First-principles data

Calculations on PtZr₂N in Cmcm with r²SCAN yield a mean interband ε2 from 800 to 2500 nm of 29.
With r²SCAN+U, we obtain for NiPt₂O₆As in C2/c a field gradient Vzz (Ni) of 3.95 ×10²¹ V/m², a field gradient's asymmetry (Ni) of 0.06, a quadrupole coupling size (Ni) of 15.5 MHz, a highest NQR line (Ni) of 7.75 MHz, a field gradient Vzz (As) of -18.3 ×10²¹ V/m² and a field gradient's asymmetry (As) of 0.38.
With r²SCAN+U, we obtain for CuFe₂As₂O₁₀H₂ in P-1 an elastic constant (C24) of 7.5 GPa, an elastic constant (C25) of -8.6 GPa, an elastic constant (C26) of 9.7 GPa, an elastic constant (C34) of 3.2 GPa, an elastic constant (C35) of -13.5 GPa and an elastic constant (C36) of 0.6 GPa.
Calculations on BaAg2GaGe in P4/nmm with r²SCAN yield a formation energy of -0.31 eV per atom.
Calculations on AlGePo in R-3m with r²SCAN+rVV10 yield a distance to the next valence band of 0.59 eV.
With r²SCAN, we obtain for TaTlSi₃O₉ in P-6c2 a field gradient Vzz (Tl) of 7.15 ×10²¹ V/m², a field gradient's asymmetry (Tl) of 0.00, a field gradient Vzz (Ta) of -6.17 ×10²¹ V/m², a field gradient's asymmetry (Ta) of 0.00, a quadrupole coupling size (Ta) of 473 MHz and a highest NQR line (Ta) of 101 MHz.
Calculations on BiPd₁₂Hf₃ in P4/mmm with r²SCAN yield a nearest neighbours (Hf–Pd) of 2.76 Å, a nearest neighbours (Pd–Pd) of 2.79 Å and a nearest neighbours (Pd–Bi) of 2.83 Å.
With HSE06, we obtain for AgIn(SeO4)2 in C2/m a calculated band gap of 2.81 eV.